crystal & space group & case & functional & remark & result \\
\hline
Bi2O2S & Pnnm & O vacancy & DD-RSH-CAM & further charges may be stable & (+2/+1) double donor level above the valence band 1.58 eV; (+2/+1) double donor level below the conduction band 0.00 eV; (+1/0) donor level above the valence band 1.57 eV; (+1/0) donor level below the conduction band 0.00 eV \\
double perovskite La2ZnIrO6(1 1 -3) slab & - & terminated by O over 3 O, from the bulk band edges & r2SCAN meta-GGA & - & electron affinity (EA) 4.58 eV \\
BaCO3 & Pmmn & neutral Ba vacancy, Ba-rich & r2SCAN meta-GGA & - & E$_f$ 9.62 eV \\
Cd1 O10 Pb6 Te1(011) surface & C222$_1$ & outermost layer 2 Pb (out of Pb$_2$O$_2$), subsurface 2 O (out of Pb$_2$O$_2$) and PbO & r2SCAN meta-GGA & - & outward displacement of the outermost Pb atoms relative to the slab centre -0.10 Å \\